Ge2TeI2 (space group P-3m1) by G0W0@r2SCAN (with r2SCAN's spin-orbit coupling added) → calculated G0W0+SOC direct band gap 1.53 eV, calculated ΔE_g (direct minus fundamental, SOC-corrected G0W0) 0.00 eV
monoclinic ClISn (space group P2_1/c) by G0W0@r2SCAN (with r2SCAN's spin-orbit coupling added) → calculated G0W0+SOC direct band gap 3.75 eV, calculated ΔE_g (direct minus fundamental, SOC-corrected G0W0) 0.00 eV
monoclinic Na2O3Pb2 (space group C2/m) by G0W0@r2SCAN (with r2SCAN's spin-orbit coupling added) → calculated G0W0+SOC direct band gap 4.04 eV, calculated ΔE_g (direct minus fundamental, SOC-corrected G0W0) 0.19 eV
monoclinic Hg2O2Sr (space group C2/m) by G0W0@r2SCAN (with r2SCAN's spin-orbit coupling added) → calculated G0W0+SOC direct band gap 3.02 eV, calculated ΔE_g (direct minus fundamental, SOC-corrected G0W0) 0.21 eV
orthorhombic BiCs2H2In (space group Imm2) by G0W0@r2SCAN (with r2SCAN's spin-orbit coupling added) → calculated G0W0+SOC direct band gap 1.93 eV, calculated ΔE_g (direct minus fundamental, SOC-corrected G0W0) 0.02 eV
monoclinic AsCaPZn2 (space group P2/m) by G0W0@r2SCAN (with r2SCAN's spin-orbit coupling added) → calculated G0W0+SOC direct band gap 1.59 eV, calculated ΔE_g (direct minus fundamental, SOC-corrected G0W0) 0.07 eV
KNbS2 (space group P63/mmc) by G0W0@r2SCAN (with r2SCAN's spin-orbit coupling added) → calculated G0W0+SOC direct band gap 1.74 eV, calculated ΔE_g (direct minus fundamental, SOC-corrected G0W0) 0.36 eV
rhombohedral BiLiO6Ti2 (space group R3) by G0W0@r2SCAN (with r2SCAN's spin-orbit coupling added) → calculated G0W0+SOC direct band gap 4.01 eV, calculated ΔE_g (direct minus fundamental, SOC-corrected G0W0) 0.05 eV